Simulation summary

Q: What does r2SCAN+rVV10 give for AlTaO₄ (Pc)?
A: The computed min. direct gap is 3.865 eV.

Q: What does PBEsol give for BAlN₂ (P3m1)?
A: The ρ is 3.326 g/cm³, the mean nearest-neighbor separation is 1.641 Å, the unit-cell edge length a is 2.851 Å, the cell parameter along the c axis is 4.669 Å and the mean distance between the boron site and the 4 closest atoms is 1.675 Å.

Q: What does r2SCAN give for Li₂MnNb₂O₇ (I4/mmm)?
A: The net magnetization is 0.00 μB/atom.

Q: What does PW91 give for YInN2 (P3m1) (remark: doubtful)?
A: The directionally averaged hole effective mass (harmonic mean) is 0.461 m₀.

Task: estimate the PBEsol+SOC result for α-MoSi₂ (I4/mmm) (+0.75% biaxial strain in the (110) plane).
Answer: density of states within about 0.2 eV of the Fermi energy 0.093 states/eV per atom

Task: estimate the PBEsol result for Cs2CdPbBr6 (Fm-3m) (+2% biaxial strain in the (001) plane).
Answer: average electron effective mass 0.26 m₀

Task: estimate the PBEsol result for HgZn₂S₂Se (Imm2).
Answer: ρ 5.915 g/cm³, mean nearest-neighbor separation 2.389 Å, unit-cell edge length a 3.935 Å, cell length b 3.968 Å, cell parameter along the c axis 17.06 Å and mean distance between the mercury site and the 4 closest atoms 2.582 Å

Q: What does RPBE give for In₂AlN₃ (Cmc2₁) (-3% uniaxial strain along [010])?
A: The computed min. direct gap is 0.841 eV.

Q: What does PBEsol give for GeHfCSn (R3m) (at 1 GPa)?
A: The unit-cell edge length a is 3.655 Å, the cell parameter along the c axis is 20.92 Å, the ρ is 7.859 g/cm³ and the mean nearest-neighbor separation is 2.292 Å.

Q: What does LDA give for In₂Ga₆Te₃Se₅ (P3m1) (at 0.5 GPa) (remark: doubtful: the gap is so narrow that the bands may be inverted)?
A: The directionally averaged hole effective mass (harmonic mean) is 0.108 m₀.

Q: What does PBE give for GeY2S4 (I-4m2) (+2.25% uniaxial strain along [001])?
A: The strain averaged over the two transverse directions is -0.252 %.

Task: estimate the rev-vdW-DF2 result for SnGeS₂ (P2₁/m) (remark: doubtful).
Answer: average electron effective mass 0.24 m₀